cubic Y<sub>2</sub>O<sub>3</sub> (Ia-3), Ca<sub>Y</sub>-Ca<sub>Y</sub> pair, charge -1, spin 1/2, on the Y site with 6 O at a mean 2.28 Å and the Y site with 6 O at a mean 2.28 Å, about C1 symmetry, nucleus: O with 3 Y at 2.25 to 2.28 Å and 1 Ca at 2.31 Å, 2.93 Å from the atom with the most spin by DD-PBE0 on HSE06 geometries (remark: this charge is never the stable one) -> isotropic ¹⁷O hyperfine coupling a -7.18 MHz, axial ¹⁷O hyperfine coupling b (A∥ = a + 2b) -7.92 MHz, quadrupole coupling eQVzz/h of ¹⁷O -0.67 MHz, net spin on the atom (in its Voronoi cell) 0.044 electrons
tetragonal SrTiO<sub>3</sub> (I4/mcm), vanadium substituting for Ti, charge -1, spin 1, about C1 symmetry, nucleus: O with 1 Ti at 1.85 Å, 1 V at 2.02 Å and 3 Sr at 2.64 to 2.76 Å, 2.02 Å from the atom with the most spin by DD-PBE0 on HSE06 geometries (remark: some of the distortion may be the host's own) -> isotropic ¹⁷O hyperfine coupling a 3.87 MHz, axial ¹⁷O hyperfine coupling b (A∥ = a + 2b) 0.47 MHz, quadrupole coupling eQVzz/h of ¹⁷O -1.01 MHz, net spin on the atom (in its Voronoi cell) 0.026 electrons
α-Al<sub>2</sub>O<sub>3</sub> (R-3c), C<sub>Al</sub>-F<sub>O</sub> pair, charge +3, spin 1/2, about C1 symmetry, nucleus: O with 4 Al at 1.87 to 2.06 Å, 2.43 Å from the atom with the most spin by HSE -> isotropic ¹⁷O hyperfine coupling a -23.6 MHz, axial ¹⁷O hyperfine coupling b (A∥ = a + 2b) -28.6 MHz, net spin on the atom (in its Voronoi cell) 0.165 electrons, net s spin on the atom (in its PAW sphere) 0.004 electrons, net p spin on the atom (in its PAW sphere) 0.146 electrons
monoclinic HfO<sub>2</sub>, Si<sub>Hf</sub>-Y<sub>Hf</sub> pair, charge 0, spin 1/2, about C1 symmetry, nucleus: O with 3 Hf at 2.12 to 2.16 Å and 1 O at 2.13 Å, with the most spin by r²SCAN on HSE06 geometries (remark: a lower, rearranged state exists; in a test radical the isotropic part was over 25% off the all-electron value) -> isotropic ¹⁷O hyperfine coupling a -97.6 MHz, axial ¹⁷O hyperfine coupling b (A∥ = a + 2b) -79.3 MHz
alpha-quartz GeO2 (P3121), vacancy of Ge next to a vacancy of O, charge +1, spin 1/2, about C1 symmetry, nucleus: O with 1 Ge at 1.77 Å, with the most spin by HSE -> isotropic ¹⁷O hyperfine coupling a -35.9 MHz, axial ¹⁷O hyperfine coupling b (A∥ = a + 2b) -139 MHz, quadrupole coupling eQVzz/h of ¹⁷O -14.6 MHz, field-gradient asymmetry η 0.89, net spin on the atom (in its Voronoi cell) 0.959 electrons, net s spin on the atom (in its PAW sphere) 0.012 electrons
c-In<sub>2</sub>O<sub>3</sub>, Bi<sub>In</sub> defect, charge +1, spin 1/2, on the In site with 6 O at a mean 2.19 Å, about C2 symmetry, nucleus: O with 1 Bi at 2.17 Å and 3 In at 2.21 to 2.26 Å, 2.17 Å from the atom with the most spin, mean of 2 alike by DD-PBE0 on HSE06 geometries -> isotropic ¹⁷O hyperfine coupling a -63.4 MHz, axial ¹⁷O hyperfine coupling b (A∥ = a + 2b) -23.0 MHz, quadrupole coupling eQVzz/h of ¹⁷O -2.88 MHz, net spin on the atom (in its Voronoi cell) 0.135 electrons
MgO (Fm-3m), Ga<sub>Mg</sub>-v<sub>Mg</sub> pair, charge +2, spin 3/2, about C2v symmetry, nucleus: O with 5 Mg at 2.09 to 2.20 Å, 2.97 Å from the atom with the most spin, mean of 2 alike by HSE -> isotropic ¹⁷O hyperfine coupling a -14.3 MHz, axial ¹⁷O hyperfine coupling b (A∥ = a + 2b) -26.0 MHz, quadrupole coupling eQVzz/h of ¹⁷O -9.44 MHz, field-gradient asymmetry η 0.06, net spin on the atom (in its Voronoi cell) 0.534 electrons, net s spin on the atom (in its PAW sphere) 0.009 electrons
anatase TiO<sub>2</sub> (I4<sub>1</sub>/amd), Cr<sub>Ti</sub> defect, charge 0, spin 1, about C2v symmetry, nucleus: O with 1 Cr at 1.77 Å and 2 Ti at 2.04 Å, 1.77 Å from the atom with the most spin by DD-PBE0 on HSE06 geometries -> isotropic ¹⁷O hyperfine coupling a 5.01 MHz, axial ¹⁷O hyperfine coupling b (A∥ = a + 2b) 6.94 MHz, quadrupole coupling eQVzz/h of ¹⁷O 1.33 MHz, net spin on the atom (in its Voronoi cell) -0.084 electrons
monoclinic ZrO<sub>2</sub>, Ge<sub>Zr</sub>-Si<sub>Zr</sub> pair, charge +1, spin 1/2, about C1 symmetry, nucleus: O with 3 Zr at 2.03 to 2.21 Å, 2.79 Å from the atom with the most spin by HSE -> isotropic ¹⁷O hyperfine coupling a -4.41 MHz, axial ¹⁷O hyperfine coupling b (A∥ = a + 2b) -4.30 MHz, quadrupole coupling eQVzz/h of ¹⁷O -0.55 MHz, field-gradient asymmetry η 0.40, net spin on the atom (in its Voronoi cell) 0.024 electrons, net s spin on the atom (in its PAW sphere) 0.001 electrons
ordered Hf<sub>0.5</sub>Zr<sub>0.5</sub>O<sub>2</sub> (Pc), F<sub>O</sub>-Sc<sub>Hf</sub> pair, polar orthorhombic phase, Hf and Zr in alternate (001) planes, charge +1, spin 1/2, on the O site with 2 Hf and 1 Zr at a mean 2.11 Å, about C1 symmetry, nucleus: O with 2 Zr at 2.06 to 2.15 Å and 1 Hf at 2.13 Å, 2.68 Å from the atom with the most spin by r²SCAN on HSE06 geometries (remark: a lower, rearranged state exists; in a test radical the isotropic part was over 25% off the all-electron value) -> isotropic ¹⁷O hyperfine coupling a -8.20 MHz, axial ¹⁷O hyperfine coupling b (A∥ = a + 2b) -9.22 MHz
zircon-type ZrSiO<sub>4</sub>, Y<sub>Zr</sub>-v<sub>O</sub> pair, charge 0, spin 1/2, about Cs symmetry, nucleus: O with 1 Si at 1.63 Å and 2 Zr at 2.13 to 2.32 Å, 3.31 Å from the atom with the most spin, mean of 2 alike by DD-PBE0 on HSE06 geometries (remark: this charge is never the stable one) -> isotropic ¹⁷O hyperfine coupling a -3.41 MHz, axial ¹⁷O hyperfine coupling b (A∥ = a + 2b) -1.60 MHz, net spin on the atom (in its Voronoi cell) 0.019 electrons
HfSiO<sub>4</sub> (I4<sub>1</sub>/amd), Si<sub>Hf</sub>-Si<sub>Hf</sub> pair, charge -1, spin 1/2, about C1 symmetry, nucleus: O with 2 Si at 1.64 to 2.07 Å and 1 Hf at 2.18 Å, 2.07 Å from the atom with the most spin by HSE (remark: this charge is never the stable one) -> isotropic ¹⁷O hyperfine coupling a -53.2 MHz, axial ¹⁷O hyperfine coupling b (A∥ = a + 2b) -10.7 MHz, quadrupole coupling eQVzz/h of ¹⁷O 3.98 MHz, field-gradient asymmetry η 0.74, net spin on the atom (in its Voronoi cell) 0.070 electrons, net s spin on the atom (in its PAW sphere) 0.006 electrons